Simulation summary

ωB97M-V//ωB97X-D3(BJ) predicts that dissociative electron attachment to gas-phase GaF(NH2) forming NH2⁻ and GaF (remark: not checked against measurements) has a thermochemical threshold energy at 0 K of 0.45 eV.
CCSD(T)//ωB97X-D3(BJ) gives the gas-phase dissociative ionization e⁻ + HfF3(NH2) → HfF3⁺ + NH2 + 2 e⁻ (remark: not checked against measurements) a thermochemical threshold energy at 0 K of 12.65 eV.
B2GP-PLYP-D3(BJ)//ωB97X-D3(BJ) gives the gas-phase ion-pair formation e⁻ + PdCp(allyl) → Pd(allyl)⁺ + Cp⁻ + e⁻ (remark: not checked against measurements) a thermochemical threshold energy at 0 K of 7.86 eV.
B2GP-PLYP-D3(BJ)//ωB97X-D3(BJ) predicts that the electron-induced heterolytic cleavage NiI2 → NiI⁺ + I⁻ in the gas phase (remark: not checked against measurements; a ground state's spin is unsure; an electronic state is unsure) has a thermochemical threshold energy at 0 K of 8.22 eV.
B2GP-PLYP-D3(BJ)//ωB97X-D3(BJ) predicts that the gas-phase dissociative ionization e⁻ + GaMe2(vinyl) → GaMe(vinyl) + CH3⁺ + 2 e⁻ (remark: not checked against measurements) has a thermochemical threshold energy at 0 K of 12.99 eV.
r²SCAN-D4//ωB97X-D3(BJ) gives dissociative electron capture by gaseous SiH2FI to give SiH2F⁻ and atomic iodine (remark: not checked against measurements) a thermochemical threshold energy at 0 K of 1.90 eV.
r²SCAN-D4//ωB97X-D3(BJ) predicts that the electron-induced heterolytic cleavage SbF5 → SbF4⁺ + F⁻ in the gas phase (remark: not checked against measurements) has a thermochemical threshold energy at 0 K of 10.89 eV.
ωB97M-V//ωB97X-D3(BJ) gives the gas-phase dissociative electron attachment e⁻ + Mo(O2CH)3 → Mo(O2CH)2⁻ (rearranged) + O2CH (remark: not checked against measurements; a ground state's spin is unsure) a thermochemical threshold energy at 0 K of 3.63 eV.
B2GP-PLYP-D3(BJ)//ωB97X-D3(BJ) gives the gas-phase ion-pair formation e⁻ + SnCl(NMe2)2 → SnCl(NMe2)⁺ + NMe2⁻ + e⁻ (remark: not checked against measurements; a structure keeps a stray imaginary mode) a thermochemical threshold energy at 0 K of 8.10 eV.
r²SCAN-D4//ωB97X-D3(BJ) predicts that the gas-phase ion-pair formation e⁻ + Ru(allyl)(CO) → Ru(allyl)⁻ + CO⁺ + e⁻ (remark: not checked against measurements; a ground state's spin is unsure; lacks the spin-orbit correction) has a thermochemical threshold energy at 0 K of 15.89 eV.
PBE0-D3(BJ)//ωB97X-D3(BJ) gives the electron-induced heterolytic cleavage SbFBr → SbBr⁺ + F⁻ in the gas phase (remark: not checked against measurements) a thermochemical threshold energy at 0 K of 9.24 eV.
CCSD(T)//ωB97X-D3(BJ) gives the gas-phase ion-pair formation e⁻ + Zn(O2CH) → Zn⁺ + O2CH⁻ + e⁻ (remark: not checked against measurements) a thermochemical threshold energy at 0 K of 8.17 eV.
B2GP-PLYP-D3(BJ)//ωB97X-D3(BJ) gives the gas-phase dissociative ionization e⁻ + Si(nBu)Cl2 → Si(nBu)Cl + Cl⁺ + 2 e⁻ (remark: not checked against measurements) a thermochemical threshold energy at 0 K of 16.27 eV.
r²SCAN-D4//ωB97X-D3(BJ) gives the gas-phase dissociative ionization e⁻ + HfCp2(NH2) → HfCp2 + NH2⁺ + 2 e⁻ (remark: not checked against measurements; a ground state's spin is unsure) a thermochemical threshold energy at 0 K of 15.51 eV.
r²SCAN-D4//ωB97X-D3(BJ) gives the gas-phase dissociative ionization e⁻ + ZnCl(OCH2CF3) → ZnCl + OCH2CF3⁺ (rearranged) + 2 e⁻ (remark: not checked against measurements) a thermochemical threshold energy at 0 K of 11.50 eV.
PBE0-D3(BJ)//ωB97X-D3(BJ) gives the gas-phase dissociative electron attachment e⁻ + PMe2(SMe) → PMe2⁻ + SMe (remark: not checked against measurements) a thermochemical threshold energy at 0 K of 2.33 eV.
PBE0-D3(BJ)//ωB97X-D3(BJ) predicts that the gas-phase DEA reaction e⁻ + TeH → Te + H⁻ (remark: not checked against measurements) has a thermochemical threshold energy at 0 K of 2.13 eV.
ωB97M-V//ωB97X-D3(BJ) gives the gas-phase dissociative electron attachment e⁻ + Si(NH2)(NMe2)2 → Si(NMe2)2 + NH2⁻ (remark: not checked against measurements) a thermochemical threshold energy at 0 K of 1.73 eV.
PBE0-D3(BJ)//ωB97X-D3(BJ) predicts that the gas-phase dissociative electron attachment e⁻ + GaCl(OMe) → GaCl + OCH3⁻ (remark: not checked against measurements) has a thermochemical threshold energy at 0 K of 0.01 eV.
B2GP-PLYP-D3(BJ)//ωB97X-D3(BJ) predicts that e + (SiH3)2O → SiH3O + SiH3+ + 2e (dissociative ionization, gas phase) (remark: not checked against measurements) has a thermochemical threshold energy at 0 K of 13.54 eV.
ωB97M-V//ωB97X-D3(BJ) predicts that the gas-phase dissociative ionization e⁻ + APTES → CH3CH2OSi(CH2CH2)(OCH2CH3)2 + CH2NH2⁺ + 2 e⁻ (parent molecule: (3-aminopropyl)triethoxysilane) (remark: not checked against measurements) has a thermochemical threshold energy at 0 K of 9.62 eV.
ωB97M-V//ωB97X-D3(BJ) predicts that the gas-phase dissociative electron attachment e⁻ + ZnMe(OAc) → ZnMe⁻ + OAc (remark: not checked against measurements) has a thermochemical threshold energy at 0 K of 3.81 eV.
r²SCAN-D4//ωB97X-D3(BJ) gives the gas-phase dissociative ionization e⁻ + MeN=CH2 → H2CN + CH3⁺ + 2 e⁻ (parent molecule: N-methylmethanimine) a thermochemical threshold energy at 0 K of 12.90 eV.
CCSD(T)//ωB97X-D3(BJ) predicts that the gas-phase dissociative ionization e⁻ + Ir(OAc) → Ir⁺ + OAc + 2 e⁻ (remark: not checked against measurements; a ground state's spin is unsure) has a thermochemical threshold energy at 0 K of 11.86 eV.